Simulation summary

Mg3In (#194) was studied in AM05, where its density of states within about 0.4 eV of the Fermi level equals 0.413 states/eV per atom.
Pd substituting for Ni in Nb2PtNi (P4/mmm) (1 in 8) was studied in DFT-LDA, where its density of states within about 0.4 eV of the Fermi level equals 0.742 states/eV per atom.